According to RPBE, Al<sub>3</sub>InO<sub>6</sub> (R3, No. 146) (remark: doubtful) has a directional harmonic mean hole mass ⟨1/m<sub>h</sub>*⟩⁻¹ of 2.486 mₑ.
According to DFT (PBE), Cd<sub>3</sub>SeTe<sub>2</sub>(11-20) (P3m1, No. 156) (8.9 Å thin film) has an EA of 3.70 eV.
At the r2SCAN meta-GGA level, the (100) surface of SiGeO4 (P-421m) (6.5 Å film) (remark: doubtful: it includes the strain energy of another functional's geometry) shows an E<sub>surf</sub> of 1.26 J m⁻².
According to PET-OMAD-S (machine-learned potential), the (110) surface of AuIn (P4/mmm) (13.0 Å film) has an E<sub>surf</sub> of 0.46 J m⁻².